DFT results

PBE0-D3(BJ)//ωB97X-D3(BJ) predicts that the gas-phase EI fragmentation pathway ZrCl₂(OH)₂ + e⁻ → ZrCl(OH)₂ + Cl⁺ + 2e⁻ (remark: not checked against measurements) has a thermochemical threshold energy at 0 K of 17.99 eV. r²SCAN-D4//ωB97X-D3(BJ) predicts that the gas-phase ion-pair formation e⁻ + FeI(CO)2 → FeI(CO)⁻ + CO⁺ + e⁻ (remark: not checked against measurements) has a thermochemical threshold energy at 0 K of 13.40 eV. ωB97M-V//ωB97X-D3(BJ) predicts that dissociative electron attachment to gas-phase SiCl₂(OSiH₃) yielding SiCl(OSiH₃)⁻ + Cl (remark: not checked against measurements) has a thermochemical threshold energy at 0 K of 2.04 eV. r²SCAN-D4//ωB97X-D3(BJ) predicts that the gas-phase dissociative ionization e⁻ + WMe6 → WMe5⁺ + CH3 + 2 e⁻ (remark: not checked against measurements) has a thermochemical threshold energy at 0 K of 7.73 eV. B2GP-PLYP-D3(BJ)//ωB97X-D3(BJ) gives the gas-phase EI fragmentation pathway CFI₂ + e⁻ → CFI + I⁺ + 2e⁻ (remark: not checked against measurements) a thermochemical threshold energy at 0 K of 11.79 eV. PBE0-D3(BJ)//ωB97X-D3(BJ) gives the gas-phase ion-pair formation e⁻ + CuCp(py) → CuCp⁻ + pyridine⁺ + e⁻ (py: pyridine) (remark: not checked against measurements; a structure keeps a stray imaginary mode) a thermochemical threshold energy at 0 K of 9.71 eV. CCSD(T)//ωB97X-D3(BJ) gives the gas-phase dissociative ionization e⁻ + InMe(NCO) → InMe + NCO⁺ + 2 e⁻ (remark: not checked against measurements) a thermochemical threshold energy at 0 K of 14.25 eV. B2GP-PLYP-D3(BJ)//ωB97X-D3(BJ) predicts that the gas-phase dissociative electron attachment e⁻ + HfCl2(NEt2) → HfCl2⁻ + NEt2 (remark: not checked against measurements) has a thermochemical threshold energy at 0 K of 2.86 eV.